C4N4Te (space group P2_12_12_1, No. 19)
functional: HSE06 hybrid DFT
theoretical band gap E_g: 2.64 eV

ilmenite FeTiO3 (space group R-3, No. 148)
functional: HSE06 hybrid DFT
theoretical band gap E_g: 1.87 eV

ThAl3 (space group P6_3/mmc, No. 194)
functional: r2SCAN meta-GGA
theoretical band gap E_g: 0.00 eV
experiment: band gap = 0 eV (a metal, no gap)

CuGePS (space group R3m, No. 160)
functional: r2SCAN meta-GGA
theoretical band gap E_g: 0.00 eV